First-principles data

tetragonal TiMoCoAl<sub>5</sub> (P4/mmm, #123) by WC+SOC -> density of states N(E) averaged over approximately E<sub>F</sub> ± 0.2 eV 0.736 states/eV per atom
monoclinic Ti<sub>3</sub>PtSi<sub>4</sub> (Pm, #6) by GGA-PBEsol -> density of states N(E) averaged over approximately E<sub>F</sub> ± 0.2 eV 0.636 states/eV per atom
orthorhombic Cu<sub>3</sub>Sn (Pmmn, #59) by rSCAN -> density of states N(E) averaged over approximately E<sub>F</sub> ± 0.2 eV 0.255 states/eV per atom
tetragonal ordered Ta<sub>0.5</sub>Nb<sub>0.5</sub>Co<sub>3</sub> (P4/mmm, #123) by GGA-PBEsol -> density of states N(E) averaged over approximately E<sub>F</sub> ± 0.2 eV 0.985 states/eV per atom
KInSn2O6 (P4/mmm), at 5 GPa by LDA -> density of states N(E) averaged over approximately E<sub>F</sub> ± 0.2 eV 0.030 states/eV per atom
cubic TaN by GGA-PBE -> density of states N(E) averaged over approximately E<sub>F</sub> ± 0.2 eV 0.384 states/eV per atom, average Fermi velocity 9.994 10⁵ m/s, modulus of rigidity (Hill average) 105.5 GPa, Hill-averaged Young's modulus 286.1 GPa, elastic constant C<sub>11</sub> 704.3 GPa, elastic constant C<sub>12</sub> 146.2 GPa [measured: TaN (ε, P-62m): Young's modulus 575.65 GPa (293 K)]
cubic AgTe<sub>3</sub> (Im-3m, #229) by SCAN (remark: doubtful) -> density of states N(E) averaged over approximately E<sub>F</sub> ± 0.2 eV 0.383 states/eV per atom, average Fermi velocity 8.702 10⁵ m/s
tetragonal Ba<sub>2</sub>IrO<sub>4</sub> (I4/mmm, #139) by LDA -> density of states N(E) averaged over approximately E<sub>F</sub> ± 0.2 eV 0.477 states/eV per atom
trigonal TaWCrN<sub>3</sub> (P3m1, #156) by LDA (VWN) -> density of states N(E) averaged over approximately E<sub>F</sub> ± 0.2 eV 0.616 states/eV per atom
monoclinic B<sub>2</sub>NAs (C2/m, #12) by rVV10 -> density of states N(E) averaged over approximately E<sub>F</sub> ± 0.2 eV 0.149 states/eV per atom
orthorhombic TiCoPtAl (Pmmm, #47), (001) biaxial strain, ε<sub>∥</sub> = -2.4%, ε<sub>⊥</sub> = 0 by GGA-PBEsol -> density of states N(E) averaged over approximately E<sub>F</sub> ± 0.2 eV 0.752 states/eV per atom, average Fermi velocity 3.195 10⁵ m/s, spin polarization near the Fermi level 23.50 %, largest local spin magnetic moment μ<sub>spin</sub> 0.747 Bohr magnetons
MgAgAs-type LuAuSn, at 3 gigapascals by GGA-PBEsol -> density of states N(E) averaged over approximately E<sub>F</sub> ± 0.2 eV 0.064 states/eV per atom